Calculated properties

| crystal | symmetry | system | method | softest optical mode frequency at q = 0 (negative if unstable) [1/cm] |
|---|---|---|---|---|
| TaIr5 | Cmmm | +1.5% biaxial strain in the (001) plane, other dimensions held | DFT-PBEsol | 107.9 |